Task: estimate the PET-OMAD-S (machine-learned potential) result for Pt2AuZn3 [P4/mmm, #123].
Answer: elastic constant C44 61.08 GPa, Poisson's ratio (Hill average) 0.358, longitudinal speed of sound in a polycrystal 3.937 km/s, transverse speed of sound in a polycrystal 1.851 km/s and elastic Debye temperature 255.0 K

Q: What does SevenNet-l3i5 (machine-learned potential) give for MgCdPb2Sb4 [I-4, #82]?
A: The elastic constant C44 is 9.61 GPa, the Poisson's ratio (Hill average) is 0.395, the longitudinal speed of sound in a polycrystal is 2.630 km/s, the transverse speed of sound in a polycrystal is 1.094 km/s and the elastic Debye temperature is 109.1 K.

Task: estimate the HSE12 result for thallium niobate (TlNbO3) [R3m, #160].
Answer: elastic constant C44 8.83 GPa

Task: estimate the DFT-r2SCAN result for zircon-type scandium vanadate.
Answer: elastic constant C44 32.90 GPa, highest zone-centre vibration of the computed cell 938.1 cm⁻¹, Poisson's ratio (Hill average) 0.357, longitudinal speed of sound in a polycrystal 7.893 km/s, transverse speed of sound in a polycrystal 3.724 km/s and elastic Debye temperature 547.9 K

Task: estimate the SevenNet-0 (machine-learned potential) result for Ba3As6N8O6 [P-3, #147].
Answer: elastic constant C44 23.80 GPa, highest zone-centre vibration of the computed cell 870.0 cm⁻¹, Poisson's ratio (Hill average) 0.296, longitudinal speed of sound in a polycrystal 4.336 km/s, transverse speed of sound in a polycrystal 2.334 km/s and elastic Debye temperature 309.7 K

Q: What does DFT-HSE06 give for Mg2ScAu [F-43m, #216]?
A: The elastic constant C44 is 66.14 GPa, the Poisson's ratio (Hill average) is 0.272, the longitudinal speed of sound in a polycrystal is 4.423 km/s, the transverse speed of sound in a polycrystal is 2.476 km/s and the elastic Debye temperature is 306.0 K.

Task: estimate the BLYP result for Rb2NaRhH6 [P-3m1, #164].
Answer: elastic constant C44 3.39 GPa, highest zone-centre vibration of the computed cell 1739 cm⁻¹, Poisson's ratio (Hill average) 0.237, longitudinal speed of sound in a polycrystal 2.864 km/s, transverse speed of sound in a polycrystal 1.682 km/s and elastic Debye temperature 206.4 K

Q: What does PET-MAD-S 1.6 (machine-learned potential) give for SrAuZn2Sn [I4mm, #107]?
A: The elastic constant C44 is 19.43 GPa, the Poisson's ratio (Hill average) is 0.358, the longitudinal speed of sound in a polycrystal is 3.330 km/s, the transverse speed of sound in a polycrystal is 1.565 km/s and the elastic Debye temperature is 184.9 K.

Task: estimate the SevenNet-0 (machine-learned potential) result for Ga4AlP2Sb3 [R3m].
Answer: elastic constant C44 13.17 GPa, Poisson's ratio (Hill average) 0.342, Vickers hardness (empirical estimate) 2.568 GPa, longitudinal speed of sound in a polycrystal 3.875 km/s, transverse speed of sound in a polycrystal 1.897 km/s and elastic Debye temperature 214.8 K

Q: What does EAM (force field) give for Ta2W3Ti2 [R-3m]?
A: The elastic constant C44 is 77.95 GPa, the Poisson's ratio (Hill average) is 0.309, the longitudinal speed of sound in a polycrystal is 4.769 km/s, the transverse speed of sound in a polycrystal is 2.507 km/s and the elastic Debye temperature is 325.3 K.

Task: estimate the PET-OMat-S (machine-learned potential) result for CaLaZn2As2 [P-3m1].
Answer: elastic constant C44 45.33 GPa, Poisson's ratio (Hill average) 0.218, longitudinal speed of sound in a polycrystal 4.299 km/s, transverse speed of sound in a polycrystal 2.582 km/s and elastic Debye temperature 300.1 K

Task: estimate the DFT-PBEsol result for PbTe3 [P4/mmm].
Answer: elastic constant C44 2.55 GPa and Poisson's ratio (Hill average) 0.365

Q: What does PET-OMat-S (machine-learned potential) give for NaAuCdS2 [P3m1, #156] (remark: doubtful: the cell is unstable against strain in DFT)?
A: The elastic constant C44 is 6.44 GPa, the Poisson's ratio (Hill average) is 0.402, the longitudinal speed of sound in a polycrystal is 3.150 km/s, the transverse speed of sound in a polycrystal is 1.278 km/s and the elastic Debye temperature is 151.1 K.

Task: estimate the MACE-MPA-0 (machine-learned potential) result for BaIn2 [P63/mmc].
Answer: elastic constant C44 36.77 GPa, Poisson's ratio (Hill average) 0.161, longitudinal speed of sound in a polycrystal 3.175 km/s, transverse speed of sound in a polycrystal 2.019 km/s and elastic Debye temperature 208.7 K

Task: estimate the SevenNet-l3i5 (machine-learned potential) result for ZrWCoSi2 [I-4m2, #119].
Answer: elastic constant C44 55.18 GPa, Poisson's ratio (Hill average) 0.430, longitudinal speed of sound in a polycrystal 5.098 km/s, transverse speed of sound in a polycrystal 1.786 km/s and elastic Debye temperature 242.5 K

Task: estimate the PET-OMat-S (machine-learned potential) result for PdCuO2 [R-3m, #166].
Answer: elastic constant C44 30.08 GPa, Poisson's ratio (Hill average) 0.380, longitudinal speed of sound in a polycrystal 5.278 km/s, transverse speed of sound in a polycrystal 2.321 km/s and elastic Debye temperature 346.3 K

Task: estimate the PET-OMat-S (machine-learned potential) result for TiTa2Ir [P4_2/mmc, #131].
Answer: elastic constant C44 61.86 GPa, Poisson's ratio (Hill average) 0.326, longitudinal speed of sound in a polycrystal 4.683 km/s, transverse speed of sound in a polycrystal 2.380 km/s and elastic Debye temperature 309.9 K

Task: estimate the PET-MAD-S 1.6 (machine-learned potential) result for MgCu2SnTe4 [I-4, #82].
Answer: elastic constant C44 25.33 GPa, Poisson's ratio (Hill average) 0.335, longitudinal speed of sound in a polycrystal 3.544 km/s, transverse speed of sound in a polycrystal 1.765 km/s and elastic Debye temperature 189.8 K

Task: estimate the PET-OMat-S (machine-learned potential) result for Ti3NiRh2 [P4/mmm, #123].
Answer: elastic constant C44 52.41 GPa, Poisson's ratio (Hill average) 0.383, longitudinal speed of sound in a polycrystal 5.471 km/s, transverse speed of sound in a polycrystal 2.381 km/s and elastic Debye temperature 328.4 K

Task: estimate the PET-MAD-S 1.6 (machine-learned potential) result for BaAuGa2Al [I-4m2].
Answer: elastic constant C44 32.89 GPa, Poisson's ratio (Hill average) 0.281, longitudinal speed of sound in a polycrystal 3.642 km/s, transverse speed of sound in a polycrystal 2.010 km/s and elastic Debye temperature 236.6 K

Task: estimate the GFN1-xTB (tight binding) result for Ga6ScAlO12 [R-3].
Answer: elastic constant C44 61.37 GPa, highest zone-centre vibration of the computed cell 604.6 cm⁻¹, energy of mixing from Ga3ScO6 and Ga3AlO6 in the R-3 structure 14.59 meV/atom, Poisson's ratio (Hill average) 0.398, longitudinal speed of sound in a polycrystal 5.600 km/s and transverse speed of sound in a polycrystal 2.304 km/s

Q: What does PET-OMAD-S (machine-learned potential) give for Mg2Y3Sc [P4/mmm]?
A: The elastic constant C44 is 38.22 GPa, the Poisson's ratio (Hill average) is 0.324, the longitudinal speed of sound in a polycrystal is 4.134 km/s, the transverse speed of sound in a polycrystal is 2.111 km/s and the elastic Debye temperature is 235.1 K.

Q: What does DFT-PBEsol give for half-Heusler ZrPdGe?
A: The elastic constant C44 is 74.94 GPa, the Poisson's ratio (Hill average) is 0.320, the longitudinal speed of sound in a polycrystal is 5.306 km/s, the transverse speed of sound in a polycrystal is 2.728 km/s and the elastic Debye temperature is 341.8 K.

Q: What does DFT-PBEsol give for In4PAs2Sb [P-42m, #111]?
A: The elastic constant C44 is 32.58 GPa, the Poisson's ratio (Hill average) is 0.300, the Vickers hardness (empirical estimate) is 3.748 GPa, the longitudinal speed of sound in a polycrystal is 3.995 km/s, the transverse speed of sound in a polycrystal is 2.135 km/s and the elastic Debye temperature is 231.0 K.

Task: estimate the MACE-MPA-0 (machine-learned potential) result for LiIrSe2 [R-3m, #166].
Answer: elastic constant C44 9.40 GPa, Poisson's ratio (Hill average) 0.341, longitudinal speed of sound in a polycrystal 3.259 km/s, transverse speed of sound in a polycrystal 1.603 km/s and elastic Debye temperature 202.1 K

Q: What does PET-OMat-S (machine-learned potential) give for ordered Sn0.4Si0.2Ge0.4 [R3m, #160]?
A: The elastic constant C44 is 27.76 GPa, the highest zone-centre vibration of the computed cell is 358.1 cm⁻¹, the energy of mixing from Sn2Si3 and Sn2Ge3 in the R3m structure is 5.405 meV/atom, the Poisson's ratio (Hill average) is 0.237, the Vickers hardness (empirical estimate) is 4.722 GPa and the longitudinal speed of sound in a polycrystal is 4.306 km/s.

Q: What does DFT-PBEsol give for TiNb2Mo [F-43m, #216]?
A: The elastic constant C44 is 23.59 GPa, the Drude plasma energy (mean over directions) is 7.674 eV, the resistivity times mean free path, ρλ (mean over directions) is 4.485 10⁻¹⁶ Ω m², the Poisson's ratio (Hill average) is 0.412, the longitudinal speed of sound in a polycrystal is 5.273 km/s and the transverse speed of sound in a polycrystal is 2.041 km/s.

Q: What does PET-OMAD-S+D3(BJ) (machine-learned potential) give for CsKTe [P4/nmm, #129]?
A: The elastic constant C44 is 5.34 GPa, the Poisson's ratio (Hill average) is 0.318, the longitudinal speed of sound in a polycrystal is 2.476 km/s, the transverse speed of sound in a polycrystal is 1.279 km/s and the elastic Debye temperature is 122.5 K.

Q: What does PET-MAD-S 1.6 (machine-learned potential) give for Sr2Zn2BiSbF2 [P4mm] (remark: doubtful: the cell is unstable against strain in DFT)?
A: The elastic constant C44 is 25.44 GPa, the Poisson's ratio (Hill average) is 0.282, the longitudinal speed of sound in a polycrystal is 3.594 km/s, the transverse speed of sound in a polycrystal is 1.980 km/s and the elastic Debye temperature is 233.3 K.

Q: What does MACE-MPA-0 (machine-learned potential) give for AgInGeO4 [I-4, #82]?
A: The elastic constant C44 is 21.27 GPa, the Poisson's ratio (Hill average) is 0.365, the longitudinal speed of sound in a polycrystal is 4.030 km/s, the transverse speed of sound in a polycrystal is 1.857 km/s and the elastic Debye temperature is 240.4 K.

Q: What does MACE-MPA-0 (machine-learned potential) give for Na2CdSiSe4 [I-42m]?
A: The elastic constant C44 is 1.10 GPa, the Poisson's ratio (Hill average) is 0.403, the longitudinal speed of sound in a polycrystal is 2.817 km/s, the transverse speed of sound in a polycrystal is 1.134 km/s and the elastic Debye temperature is 130.8 K.

Q: What does SevenNet-l3i5 (machine-learned potential) give for ordered MgS0.8Te0.2 [I-4, #82]?
A: The elastic constant C44 is 24.66 GPa, the highest zone-centre vibration of the computed cell is 328.1 cm⁻¹, the Poisson's ratio (Hill average) is 0.338, the longitudinal speed of sound in a polycrystal is 5.417 km/s, the transverse speed of sound in a polycrystal is 2.682 km/s and the elastic Debye temperature is 306.8 K.